Calculated properties

Formula, Space group, Case, Functional, Result
C₂SiW, P4̄m2, -, r²SCAN, "density of states within about 0.2 eV of the Fermi level 0.671 states/eV per atom; mean Fermi velocity 4.032 10⁵ m/s; Drude plasma energy (mean over directions) 5.730 eV; Drude plasma energy (in the basal plane) 5.931 eV; Drude plasma energy (along c) 5.305 eV; resistivity times mean free path, ρλ (mean over directions) 7.578 10⁻¹⁶ Ω m²"
tetragonal PbTiO3, P4mm, at 10 GPa, PBEsol, calculated band gap 1.49 eV